- fcc Ca in Fm-3m, -4.5% biaxial strain in the (001) plane: PET-OMAD-S (machine-learned potential) energy relative to the unstrained cell 11.38 meV/atom, mean in-plane stress, positive in tension -1.122 GPa
- cubic strontium chloride, -1.5% [111] uniaxial strain: DFT (PBE) energy relative to the unstrained cell 0.270 meV/atom, uniaxial stress, positive in tension -0.374 GPa